Computed values

aqueous [Ni(C6H5O3)(H2O)4]⁺ ion, octahedral, triplet, ligand bound by 1 carbonyl O and 1 phenolic O; ligand, in any protonation state: maltolate | ωB97M-V/SMD//B3LYP-D4 with 12 explicit outer waters | Σq_IAO(outer H2O) 0.17 e
[Ti(NO3)(OH)(H2O)4]2+ in water, pentagonal bipyramidal, singlet, ligand bound by 2 O; ligand, in any protonation state: nitrate | ωB97M-V/SMD//B3LYP-D4 with 12 explicit outer waters | Σq_IAO(outer H2O) 0.74 e
[CrOF4(H2O)] dissolved in water, octahedral, S = 0 | ωB97M-V/SMD//B3LYP-D4 with 12 explicit outer waters | Σq_IAO(outer H2O) 0.13 e
[Ce(OH)(H2O)8]2+ in water, capped square antiprismatic, doublet | ωB97M-V/SMD//B3LYP-D4 with 12 explicit outer waters | Σq_IAO(outer H2O) 0.39 e
aqueous [Ti(C3H3O4)2(OH)2(H2O)], octahedral, singlet, ligand bound by 3 carboxyl O, protonated at carboxyl O ×2; ligand, in any protonation state: malonate | ωB97M-V/SMD//B3LYP-D4 with 12 explicit outer waters | Σq_IAO(outer H2O) 0.17 e
aqueous [Cu(CH2N5)(H2O)5]⁺ ion, octahedral, doublet, ligand bound by 1 ring N; ligand, in any protonation state: 5-aminotetrazolate | ωB97M-V/SMD//B3LYP-D4 with 12 explicit outer waters (remark: a structure keeps a stray imaginary mode) | Σq_IAO(outer H2O) 0.33 e
aqueous [Ni(CHO2)(H2O)5]⁺ ion, octahedral, triplet, ligand bound by 1 carboxyl O; ligand, in any protonation state: formate | ωB97M-V/SMD//B3LYP-D4 with 12 explicit outer waters | Σq_IAO(outer H2O) 0.39 e
aqueous [Co(C2H7NO)(H2O)4]³⁺, octahedral, singlet, ligand bound by 1 alcohol OH and 1 amine N, protonated at coordinated alcohol O; ligand, in any protonation state: ethanolamine | ωB97M-V/SMD//B3LYP-D4 with 12 explicit outer waters | Σq_IAO(outer H2O) 0.88 e